Computed values

compound & case & functional & remark & energy of the transition state relative to the gas-phase reactant [eV] \\
\hline
HCOOH* → CHOH* + O* on ethylbenzene-precovered Mo(110) (1.7 molecules/nm²) & 1.75 nm² cell, PhEt: ethylbenzene & RPBE//rev-vdW-DF2 & the search may have missed a lower arrangement of the layer; any barrier to entering the layer is left out & 0.02 \\
reaction Rh(acac)(cod)* → Rh(cyclo[CH2CH2CHCHCH2CHCHCH])(acac)* + H* on Rh(111) precovered with 1.3 acac per nm² & 1.57 nm² cell, acac: acetylacetonate, cod: 1,5-cyclooctadiene & optB88-vdW//rev-vdW-DF2 & the same calculation in rev-vdW-DF2 missed its lab check on clean surfaces' barriers; any barrier to entering the layer is left out & -1.57 \\
transfer of one hydrogen atom from H$_{2}$O* to the surface, leaving OH*, on Ru(0001) initially covered with 1.9 EtCp groups/nm² & 1.59 nm² cell & optB88-vdW//rev-vdW-DF2 & the same calculation in rev-vdW-DF2 missed its lab check on clean surfaces' barriers; any barrier to entering the layer is left out & 0.13 \\
dissociation of adsorbed HCl into adsorbed Cl and H on Ir(111) with 5.8 preadsorbed CO per nm² & 1.03 nm² cell & r2SCAN+rVV10//rev-vdW-DF2 & the same calculation in rev-vdW-DF2 missed its lab check on clean surfaces' barriers; any barrier to entering the layer is left out & -0.32 \\
the reaction Co(iPr-amd)2* → Co(CH3CH(CH3)NC(CH2)NCH(CH3)CH3)(iPr-amd)* + H* on Si-terminated CoSi2(111) precovered with 5.4 Cl per nm² & 1.49 nm² cell, iPr-amd: N,N'-diisopropylacetamidinate & optB88-vdW//rev-vdW-DF2 & the same calculation in rev-vdW-DF2 missed its lab check on clean surfaces' barriers & -1.31 \\